DFT results

Crystal  Symmetry  System  Functional  Remark  Result
reaction Ru(chd)(CO)2* → Ru(chd)(CO)* + CO* on Ru(10-11)  -  chd: 1,3-cyclohexadiene  r2SCAN+rVV10//rev-vdW-DF2  this method puts whole depositions too far uphill  reaction energy (each species adsorbed separately) -0.66 eV
the aqueous cleavage of the In-As bond of In(OH)2(H2O)-AsH2 (a cluster model of InAs) by water (helped by NH3)  -  3 further explicit waters, etchant at 1 mol/L, a path on which the metal first binds the new group  ωB97M-V/SMD//B3LYP-D4  this method missed its lab check; includes the metal's uptake of water; the metal may hold too few waters  Gibbs energy of the reactant complex relative to the separated reactants (25 °C) -7.4 kJ/mol; Gibbs energy of the first transition state relative to the separated reactants (In-N forms, 25 °C) 9.1 kJ/mol; Gibbs energy of the first intermediate relative to the separated reactants (with the bond whole and a new group other than water on the metal, 25 °C) -21.1 kJ/mol; Gibbs energy of the second transition state relative to the separated reactants (3 H transfers, 25 °C) 89.8 kJ/mol; Gibbs energy of the second intermediate relative to the separated reactants (with the bond whole and a new group other than water on the metal, 25 °C) 25.6 kJ/mol; Gibbs energy of the third transition state relative to the separated reactants (In-N breaks, 25 °C) 61.4 kJ/mol
gas-phase reaction LaFCl2 → LaCl2 + F  -  -  CCSD(T)//PBE0-D3(BJ)  not checked against measurements  bond dissociation enthalpy at 298 K 654.5 kJ/mol
amorphous InGaZnO4 of low density (5.24 g/cm³)  -  O atom (bonded to 2 Ga and 1 Zn; 3.52 Å from the defect) at interstitial H (charge +1; as a hydroxyl; nearest metals Ga at 2.4 Å, Ga at 2.5 Å, Ga at 2.5 Å, Ga at 2.6 Å and Zn at 2.8 Å)  LAK on r2SCAN geometries  such values missed their lab check; a learned potential made the glass  quadrupole coupling C_Q of ¹⁷O 3.71 MHz
gas-phase dissociative ionization e⁻ + IrCp(PMe3) → IrCp + PMe3⁺ + 2 e⁻  -  -  ωB97M-V//ωB97X-D3(BJ)  not checked against measurements  thermochemical threshold energy at 0 K 10.65 eV
quartz (silicon(IV) oxide)  P3221  F_O-v_Si complex, charge 0, spin 1/2, about C1 symmetry, nucleus: Si with 4 O at 1.61 to 1.65 Å, 1.65 Å from the atom with the most spin  PBEsol on HSE06 geometries  the isotropic part lacks core polarization  isotropic ²⁹Si hyperfine coupling a 42.2 MHz; axial ²⁹Si hyperfine coupling b (A∥ = a + 2b) -1.18 MHz
bare W(110)  -  intact adsorbed Ru(EtCp)2, coverage 0.88 per nm²  r2SCAN on r2SCAN+rVV10 geometries  partly dissociated, with a bond stretched by over 18%  work function with the adsorbate 3.26 eV
Hf(OH)3-OSi(OH)3 + HF2⁻ reaction in water (Hf–O bond breaking, Hf silicate cluster model)  -  microsolvated by 3 extra waters, 1 mol/L etchant, metal binds the entering ligand first  PBE0-D3(BJ)/SMD//B3LYP-D4  this method missed its lab check; includes the metal's uptake of water; the metal may hold too few waters; forms with a further bridge, which can be much lower, were left out  Gibbs energy of the reactant complex relative to the separated reactants (25 °C) -48.5 kJ/mol; Gibbs energy of the first transition state relative to the separated reactants (Hf-F forms, 25 °C) -13.1 kJ/mol; Gibbs energy of the first intermediate relative to the separated reactants (with the bond whole and a new group other than water on the metal, 25 °C) -88.3 kJ/mol; Gibbs energy of the second transition state relative to the separated reactants (Hf-F forms, 25 °C) -35.9 kJ/mol; Gibbs energy of the second intermediate relative to the separated reactants (with the bond whole and a new group other than water on the metal, 25 °C) -104.5 kJ/mol; Gibbs energy of the third transition state relative to the separated reactants (2 H transfers, 25 °C) -71.4 kJ/mol
amorphous Si3N4 with NH2 and NH surface densities of 4.3 and 4.3 nm⁻²  -  etch step (*N)3Si(NH2) + H2O(g) → (*N)3Si(OH) + NH3(g) (H2O replacing NH2), surface Si with pre-reaction bonds to N of 1.73, 1.73, 1.79 and 1.79 Å, of which the 1.73 Å one breaks, lateral cell area 1.16 nm²  HSE06-D3(BJ)//r2SCAN+rVV10  not checked against measurements; its edge-sharing tetrahedra may be unusually reactive; one patch of a glass that a learned potential made; one site of one small amorphous model; the surface is metastable, as it has a lower form  reaction energy (from the separated reactants to the separated products) -0.50 eV; reaction energy (from the separated reactants to the adsorbed products, before desorption) -0.84 eV; desorption energy of the gaseous product 0.34 eV
5-cation-layer unsupported (011) slab of polar Pmn2_1 HfO2  -  per 43 Å² surface cell, 1 O replaced with F on the negative polar face and as many F⁻ added to the positive one, axes of the 3.4 × 5.1 × 3.8 Å cell  r2SCAN+rVV10  not checked against measurements; it may have no barrier to the lower form; only metastable  mean bond length of F bound to 2 cations (at the polarization's negative face) 2.12 Å; mean Bader charge of F bound to 2 cations (at the polarization's negative face) -0.76 e; mean bond length of O bound to 2 cations (at the polarization's negative face) 1.97 Å; mean Bader charge of O bound to 2 cations (at the polarization's negative face) -1.23 e; mean bond length of O bound to 3 cations (at the polarization's negative face) 2.13 Å; mean Bader charge of O bound to 3 cations (at the polarization's negative face) -1.32 e
gas-phase dissociative electron attachment e⁻ + W(OMe)3 → W(OMe)2⁻ + OCH3  -  -  ωB97M-V//ωB97X-D3(BJ)  not checked against measurements  thermochemical threshold energy at 0 K 3.49 eV
ZrO2 in the polar orthorhombic Pca2_1 structure with La replacing 3.12% and Gd replacing 3.12% of the cations, charge-balanced by vacancies on 1.56% of the O sites  -  at zero stress, one Zr30LaGdO63 SQS realization, spatially uniform switching, roles of polar and spacer layers exchanged  r²SCAN  the same calculation in r2SCAN+rVV10 missed its lab check; real films switch at far lower fields  intrinsic coercive field from the path's steepest slope (forward) 7.6 MV/cm; intrinsic coercive field from the path's steepest slope (backward) 6.6 MV/cm
gas-phase silylation reaction Ni(CH2CHCH2)2 + Si2H6 → Ni(CH2CHCH2)(SiH3) + SiH3CH2CHCH2  -  -  ωB97X-D3(BJ)  -  Ni-Si distance (new bond in the first product) 2.24 Å; Ni-Si Mayer bond order (new bond in the first product) 0.82; Hirshfeld charge on the Ni in the first product 0.12 e; Si-C distance (new bond in the second product) 1.88 Å; Si-C Mayer bond order (new bond in the second product) 1.03; Hirshfeld charge on the Si in the second product 0.31 e
rock-salt lutetium monotelluride  Fm-3m  r2SCAN-relaxed structure  r2SCAN + SOC + Boltzmann transport with a constant mean free path  the same calculation in r2SCAN missed its lab check; without dispersion, so weakly bound layers or chains may lie too far apart; the lattice has imaginary phonons at 295 K in one or more functionals  ordinary weak-field Hall coefficient at 295 K (negative if electron-like) -2.53 ×10⁻¹⁰ m³/C
H at an interstitial site in amorphous In-Ga-Zn oxide (In:Ga:Zn = 1:3:2 at. ratio)  -  avg. over sites  HISS  a learned potential made the glass; leaves out levels buried in the valence band, so may be too shallow  filled Kohn-Sham level of H relative to the conduction band minimum (charge -1) -3.09 eV
TiN(001)/m-ZrO2(010)/TiN(001) stack with 5.5 excess O nm⁻² and an interstitial O  -  sheet concentration of 9.2×10¹³ cm⁻² in monoclinic-phase ZrO2, located 4.3 Å from the electrode's outer atomic plane at interface 1  LAK  one site in one model; the defect moves or rebonds away from this site; includes a wider rearrangement of the stack; only its sign was checked against measurements  shift of the electron barrier (positive if the effective work function rises) 0.14 eV
wurtzite gallium mononitride  -  Cl_N, net charge +2 e  GGA-PBEsol  -  distance from Cl to Ga (the 3 nearest Ga) 2.34 Å; stretching force constant between Cl and Ga (the 3 nearest Ga) 3.9 eV/Å²; distance from Cl to Ga (the 4th nearest Ga) 2.39 Å; stretching force constant between Cl and Ga (the 4th nearest Ga) 2.9 eV/Å²
gaseous CrS  -  name: chromium monosulfide  r2SCAN-D4//ωB97X-D3(BJ)  not checked against measurements  vertical ionization energy 7.74 eV; adiabatic ionization energy 7.73 eV; vertical electron affinity 1.73 eV; adiabatic electron affinity 1.73 eV; anion vertical detachment energy 1.75 eV
gaseous V(NEtMe)3  -  name: tris(ethylmethylamido)vanadium  ωB97X-D3(BJ)  -  zero-point energy 9.042 eV
the gas-phase reaction BCl2(OtBu) → BCl(OtBu) + Cl  -  -  PBE0-D3(BJ)  not checked against measurements  bond dissociation enthalpy at 298 K 485.7 kJ/mol; reaction entropy at 298 K and 1 bar 148 J/(mol K)
gaseous GeCl2I⁻  -  singlet, anion of: dichloroiodogermyl radical  ωB97X-D3(BJ)  -  Hirshfeld charge on the Ge atom 0.05 e; Hirshfeld charge on each Cl atom -0.34 e; Hirshfeld charge on the I atom -0.37 e
amorphous-phase Ga2O3  -  O atom (neighbours Ga at 1.84 Å (which has 4 O), Ga at 1.89 Å (4 O), Ga at 2.01 Å (6 O)), melt-quench model no. 3, without defects, 1 eV smearing, energy calibration from the experimental ZnO peak position  r2SCAN with half a core hole  such values missed their lab check; a learned potential made the glass  onset of the O K-edge absorption (where the cross-section reaches 0.25 Mb) 532.80 eV; centroid of the O K-edge absorption (over 528 to 548 eV) 539.43 eV; peak energy of the O K-edge absorption (1st of 4 peaks) 535.1 eV; peak energy of the O K-edge absorption (2nd of 4 peaks) 536.8 eV; peak energy of the O K-edge absorption (3rd of 4 peaks) 539.1 eV; peak energy of the O K-edge absorption (4th of 4 peaks) 544.8 eV
germanium (space group Fd-3m) substitutionally doped with boron to 8.1×10²⁰ atoms/cm³ (1.85 atomic percent)  -  periodic dopants in the neutral charge state, undoped r2SCAN lattice vectors, spin-orbit effects omitted, bottom of the conduction band taken at L  r²SCAN  not checked against measurements  dopant scattering potential for holes (rms matrix element times cell volume, between states 0.64 Å⁻¹ apart and 0.47 eV from the band edge) 8 eV Å³
gas-phase reaction Ti(NMe2)3(iPr-amd) → Ti(NMe2)3 + iPr-amd  -  iPr-amd: N,N'-diisopropylacetamidinato  ωB97M(2)//PBE0-D3(BJ)  not checked against measurements  bond dissociation enthalpy at 298 K 399.9 kJ/mol
hydrogen-terminated Si(001)-2×1 surface  -  reaction SnCl2(g) + H* → SnHCl2* (insertion in a surface bond) at a surface Ge atom next to Ge, in-plane supercell area of 2.36 nm²  transition-state theory on HSE06-D3(BJ)//r2SCAN+rVV10 with a ωB97M-V cluster correction  not checked against measurements  log10 of the rate constant of crossing the barrier in s⁻¹ (from the adsorbed state, 800 °C) 5.9; log10 of the rate constant of crossing the barrier in s⁻¹ (from the adsorbed state, 1000 °C) 7.0
V_W–H_ad complex, free-standing 2H-WS2 monolayer  -  -  HSE  not checked against measurements  binding energy (positive if they attract) (between neutral defects) 2.50 eV
gas-phase reaction HfCl3(NSi2H6) → HfCl3 + NSi2H6  -  NSi2H6: disilylamido  a collision-limit estimate on PBE0-D3(BJ)  not checked against measurements  log10 of an upper bound on the high-pressure rate constant in s⁻¹ (200 °C) -31.9; log10 of an upper bound on the high-pressure rate constant in s⁻¹ (300 °C) -22.9; log10 of an upper bound on the high-pressure rate constant in s⁻¹ (400 °C) -16.6
amorphous In-Ga-Zn-O (In:Ga:Zn = 2:1:2)  -  O atom (bonded to 3 In and 1 Ga; 3.16 Å from the defect) at an O vacancy holding one H (charge -1; as H on metal; the missing O was bonded to 3 In and 1 Ga; nearest metals Ga at 1.6 Å, In at 2.2 Å, In at 2.4 Å, In at 2.5 Å and Ga at 3.4 Å)  LAK on r2SCAN geometries  such values missed their lab check; a learned potential made the glass; it may ionize in a larger cell; metals trap two of the electrons, and in HSE06 such forms are almost never as stable as charge +1; includes a lasting rearrangement of the glass  quadrupole coupling C_Q of ¹⁷O -2.45 MHz
gas-phase dissociative ionization e⁻ + CuCp(PF3) → Cu(PF3)⁺ + Cp + 2 e⁻  -  -  ωB97M-V//ωB97X-D3(BJ)  not checked against measurements  thermochemical threshold energy at 0 K 10.20 eV
SiO2/Si0.5Ge0.5(001) strained to Si  -  O atom (bonded to 2 Si at 1.63 to 1.66 Å with an angle of 130°; 3.4 Å from the defect's centre; 0.8 Å into the amorphous SiO2 from the interface) at a Si dangling bond (backed by two Si and one Ge) (charge 0; spin moment 1 μB; 0.8 Å into the Si0.5Ge0.5 from the interface) in a stack  HSE06 ΔSCF  atoms' shifts narrowly missed their lab check; one small model of the interface; the alloy is an ordered stand-in; the mean of any spin-split line  core-level O 1s binding-energy shift (relative to the same atom without the defect) -0.01 eV
Zr2Rh  I4/mcm  r2SCAN structure  r2SCAN + SOC  the lattice has imaginary phonons at 295 K in one or more functionals  mean Fermi velocity 2.82 ×10⁵ m/s
thermal ALD, film: RuAl, starting surface: RuAl(100), Al-terminated, pulse sequence: RuO4, AlH(CH3)2  -  doses: 10 Pa for 2 s then 100 Pa for 10 s, with 5 s purges  a mean-field microkinetic model on RPBE//rev-vdW-DF2 (worse than guessing on published processes)  this model missed its lab check; saturation is unsure, as dense layers rebuild the surface; no growth of RuAl, with solid Al2O3 favoured; that may be false, as this functional puts deposition too far uphill; the co-reactant alone keeps depositing its own metal  net Al growth per cycle (400 °C) 0.00 atoms/nm²; net Ru growth per cycle (400 °C) 0.00 atoms/nm²